{"formula": "L12 ScPt3", "sg": "Pm-3m, no. 221", "case": "after r2SCAN structural relaxation", "xc": "r2SCAN + Boltzmann transport with a constant mean free path", "remark": "not checked against measurements", "transverse orbital magnetoresistance Δρ/ρ (averaged over three axes, with field times mean free path at 100 T nm) [%]": 0.91, "transverse orbital magnetoresistance Δρ/ρ (averaged over three axes, with field times mean free path at 1000 T nm) [%]": 27, "longitudinal orbital magnetoresistance Δρ/ρ (averaged over three axes, with field times mean free path at 100 T nm) [%]": 0.57, "longitudinal orbital magnetoresistance Δρ/ρ (averaged over three axes, with field times mean free path at 1000 T nm) [%]": 22}
{"formula": "short-circuited Mo(110)/Pca2_1-Hf0.5Zr0.5O2(001)/Mo(110) heterostructure", "case": "8 cation planes thick, ordered alloy, bcc Mo strained to fit the film, abrupt single-domain model, polarization counted from cubic fluorite, with Y in place of all the outermost cations and 1/2 O removed for each outermost cation at its top interface", "xc": "LDA on r2SCAN+rVV10 geometries", "remark": "not checked against measurements; such voltages were far off in lab checks, mostly with the wrong sign", "built-in voltage (top electron barrier minus bottom, at zero displacement field) [V]": 0.70}
{"formula": "originally adsorbate-free (111) facet of bixbyite In2O3 after an uptake of 6.8 HCl per nm²", "case": "surface area of 1.78 nm² per cell", "xc": "r2SCAN+rVV10", "remark": "a rebuilt layer, which a real surface needn't reach", "mean Bader charge before the modification (lifted surface In bonded to 4 Cl of the added atoms) [e]": 1.90, "mean Bader charge after the modification (lifted surface In bonded to 4 Cl of the added atoms) [e]": 1.72, "mean length of the intact back bonds to O before the modification (lifted surface In bonded to 4 Cl of the added atoms) [Å]": 2.151, "mean length of the intact back bonds to O after the modification (lifted surface In bonded to 4 Cl of the added atoms) [Å]": 2.105}
{"formula": "β-Si3N4(0001) with 6.0 NH2 and 6.0 NH per nm²", "case": "reaction N-HfCl(NH2)2* + NH3 → N-Hf(NH2)3* + HCl (co-reactant's ligand exchange; following N-H* + HfCl4 → N-HfCl3* + HCl and then N-HfCl3* + NH3 → N-HfCl2(NH2)* + HCl and then N-HfCl2(NH2)* + NH3 → N-HfCl(NH2)2* + HCl; the grafted Hf is bonded to one N and three NH2 of the surface), 1.50 nm² cell", "xc": "transition-state theory on rev-vdW-DF2//r2SCAN+rVV10", "remark": "r2SCAN+rVV10 missed its lab check on barriers; the products lie above the transition state", "log10 of the rate constant of crossing the barrier in s⁻¹ (from the adsorbed state, 300 °C)": 4.2, "log10 of the rate constant of crossing the barrier in s⁻¹ (from the adsorbed state, 400 °C)": 5.3}
{"formula": "pristine RuAl (110) facet", "case": "surface Ru atom (bonded to 6 Al and 4 Ru, and to N of the adsorbate; 0.2 Å above the adsorbate-free surface's top heavy atom) beside intact adsorbed NF3, θ = 1.00 nm⁻²", "xc": "RPBE ΔSCF on r2SCAN+rVV10 geometries", "remark": "its lab check passed, but had no case like this; its calibration, in a metal, may not carry over; at best metastable, as a reacted form is lower", "core-level Ru 3d5/2 binding energy (from the Fermi level, calibrated to one measured line) [eV]": 279.03}
{"formula": "polar orthorhombic (Pca21) ZrO2 with Ca on 3.12% of the cation sites, compensating vacancies on 1.56% of the O sites and uncompensated vacancies on 1.56% of the O sites", "case": "stress-free, one quasi-random Zr31CaO62 cell, uniform polarization reversal through the tetragonal structure", "xc": "r2SCAN+rVV10", "remark": "not checked against measurements", "switching barrier [meV per formula unit]": 38.0, "energy of the reversed state relative to the start, with the dopants left in place [meV per formula unit]": 22.2, "spontaneous polarization (half the charge switched along c) [μC/cm²]": 48.6}
{"formula": "one Ru atom adsorbed on two epitaxial Ru monolayers constrained to the in-plane lattice of their Pt(111) substrate", "xc": "RPBE", "remark": "the same calculation in r2SCAN+rVV10 missed its lab check on metal adatoms; the added element's arrangement is assumed", "adsorption energy from the free atom (negative if bound) [eV]": -4.861}
{"formula": "silylated alpha-cristobalite SiO2 (101) surface, 2.4 O-SiMe3 and 2.4 OH per square nanometer", "case": "etch step (*O)Si(CH3)3 + COF2(g) → (*O)SiF(CH3)2 + CH3(COF)(g) (COF2 replacing CH3), surface area of 1.63 nm² per cell", "xc": "transition-state theory on r2SCAN+rVV10", "remark": "this method missed its lab check on barriers; the saddle may be that of another motion", "log10 of the rate of crossing the barrier in s⁻¹ (from the gas at 1 Torr, per free site, 25 °C)": -21.6, "log10 of the rate of crossing the barrier in s⁻¹ (from the gas at 1 Torr, per free site, 250 °C)": -12.3, "log10 of the rate of crossing the barrier in s⁻¹ (from the gas at 1 Torr, per free site, 600 °C)": -7.1, "log10 of the rate constant of crossing the barrier in s⁻¹ (from the adsorbed state, 25 °C)": -16.2, "log10 of the rate constant of crossing the barrier in s⁻¹ (from the adsorbed state, 250 °C)": -4.7, "log10 of the rate constant of crossing the barrier in s⁻¹ (from the adsorbed state, 600 °C)": 1.4}
{"formula": "wet-etch step in which aqueous F⁻ together with NH4⁺ breaks the Si-O bond of Si(OH)F2-OSiH3 (cluster model for SiO2)", "case": "explicit solvation by 3 extra waters, 1 molar etchant in preassociated form, associative channel", "xc": "ωB97M-V/SMD//B3LYP-D4", "remark": "this method missed its lab check", "gas-phase electronic part of the Gibbs energy barrier at 25 °C [kJ/mol]": 99.3, "continuum solvation part of the Gibbs energy barrier at 25 °C [kJ/mol]": -36.3, "zero-point part of the Gibbs energy barrier at 25 °C [kJ/mol]": -10.8, "thermal enthalpy part of the Gibbs energy barrier at 25 °C [kJ/mol]": -6.6, "entropic (-TΔS) part of the Gibbs energy barrier at 25 °C [kJ/mol]": 14.4}
{"formula": "amorphous oxide with a metal composition of In:Ga:Zn = 4:2:3", "case": "Ga atom (bonded to 4 O; 2.77 Å from the defect) at interstitial H (charge -1; as H on metal; nearest metals In at 1.8 Å, Zn at 1.8 Å, Ga at 2.8 Å, In at 2.9 Å and Zn at 3.0 Å)", "xc": "r²SCAN", "remark": "not checked against measurements; a learned potential made the glass; usually not the lowest form at this charge; without the cell's charged background, about 0.2 eV higher per unit of positive charge; with the core hole its sign may differ", "initial-state Ga 1s binding-energy shift (relative to its element's mean in the defect-free film) [eV]": -0.33, "initial-state Ga 1s binding-energy shift (relative to the same atom without the defect) [eV]": -0.38}
{"formula": "gas-phase reaction Os(CO)4 → Os(CO)3 + CO", "xc": "a collision-limit estimate on r2SCAN-D4//PBE0-D3(BJ)", "remark": "not checked against measurements", "log10 of an upper bound on the high-pressure rate constant in s⁻¹ (200 °C)": -4.5, "log10 of an upper bound on the high-pressure rate constant in s⁻¹ (300 °C)": -0.5, "log10 of an upper bound on the high-pressure rate constant in s⁻¹ (400 °C)": 2.3}
{"formula": "gas-phase dissociation Si(iPr)F3 → Si(iPr)F2 + F", "xc": "B2GP-PLYP-D3(BJ)//ωB97X-D3(BJ)", "remark": "not checked against measurements", "bond dissociation energy at 0 K [eV]": 6.95}
{"formula": "CdS", "sg": "P6_3mc, no. 186", "case": "glide on (10-10) with slip vector 1/3[-12-10], slip between atomic layers 2.32 Å apart, 3% compression along the plane normal, energies as enthalpies at fixed normal stress", "xc": "PBEsol on r2SCAN geometries", "remark": "not checked against measurements", "unstable stacking fault energy (relaxed only along the normal) [mJ/m²]": 562}
{"formula": "loss of H⁻ from MoH(CO) on gas-phase electron attachment to leave neutral Mo(CO)", "xc": "ωB97M-V//ωB97X-D3(BJ)", "remark": "not checked against measurements", "thermochemical threshold energy at 0 K [eV]": 2.17}
{"formula": "*AlHI → *AlI + *H on the Al/Co-terminated CoAl(110) facet", "xc": "rev-vdW-DF2", "remark": "this method puts whole depositions too far uphill", "reaction energy (each species adsorbed separately) [eV]": -0.17}
{"formula": "Mg2Ru5B4", "sg": "Pbam, no. 55", "case": "r2SCAN-relaxed structure, c < a < b", "xc": "r2SCAN + Boltzmann transport with a constant mean free path", "remark": "not checked against measurements", "transverse orbital magnetoresistance Δρ/ρ (averaged over three axes, with field times mean free path at 100 T nm) [%]": 3.0, "transverse orbital magnetoresistance Δρ/ρ (averaged over three axes, with field times mean free path at 1000 T nm) [%]": 53, "longitudinal orbital magnetoresistance Δρ/ρ (averaged over three axes, with field times mean free path at 100 T nm) [%]": 0.92, "longitudinal orbital magnetoresistance Δρ/ρ (averaged over three axes, with field times mean free path at 1000 T nm) [%]": 15}